PbSi3C4 in Pmm2, #25, on the lattice of SnSi3C4; PET-MAD-S 1.6 (machine-learned potential); lowest optical phonon frequency at Γ (imaginary shown as negative) 131.5 1/cm
Cd2PbS3 in Cc, #9, -3.6% uniaxial strain along [010], other dimensions held; PBEsol; calculated direct gap Eg,dir 1.897 eV
lithium nickel oxide (LiNiO2) in Imma, #74; PBEsol; magnetic moment 0.06 μB per atom
InGaN2 in P3m1; LDA; effective mass of electrons 0.07 m_0
LaRu3Si2 in P6/mmm; optB86b-vdW; electronic density of states near the Fermi level (within about 0.2 eV) 0.882 states/eV per atom
TiZrSr2O6 in I4/m, #87, +1.5% biaxial strain in the (100) plane; rigid-ion Morse (force field); average volume per atom 13.3 Å3/atom
ZrGeSi2O8 in C2; PBE; ΔHf -2.53 eV atom⁻¹
FeB-type TiSi in Pnma, -2.25% biaxial strain in the (001) plane, other dimensions held; PBE; ⟨dNN⟩ 2.451 Å; minimum distance from Si to its nearest neighbors 2.369 Å; maximum distance from Si to its first-shell neighbors 2.736 Å
C54 titanium disilicide, +1.5% uniaxial strain along [100], other dimensions held; optB88-vdW; electronic density of states near the Fermi level (within about 0.2 eV) 0.372 states/eV per atom; energy difference ΔE with respect to the unstrained lattice 2.522 meV per atom; uniaxial stress (tension positive) 3.796 GPa
ordered In0.5Al0.5P in P-4m2, #115, -2% uniaxial strain along [001]; MACE-MPA-0 (machine-learned potential); energy difference ΔE with respect to the unstrained lattice 2.069 meV per atom; uniaxial stress (tension positive) -1.384 GPa
RbOH in P21/m, -0.8% biaxial strain in the (001) plane; PBE; lattice parameter along the a axis 4.190 Å; unit-cell parameter b 4.209 Å; cell length c 6.391 Å; crystal density 3.119 g cm⁻³; ⟨dNN⟩ 1.584 Å; minimum distance from O to its nearest neighbors 0.973 Å; vs observed: unstrained RbOH (P21/m): density = 3.203 g/cm³ (284 K)
1T-tin disulfide; r2SCAN+D3(BJ); ΔHf -0.61 eV atom⁻¹; vs observed: formation enthalpy = -154 kJ/mol (298 K)